Computed values

unpassivated TiN(100) surface, reaction ZrCl4 → ZrCl3* + Cl* (dissociative adsorption), surface cell area 1.16 nm² / r²SCAN+rVV10 / TS bond length of the Zr–Cl bond that is cleaved: 3.97 Å / lower limit of the transition-state imaginary frequency: 72 cm-1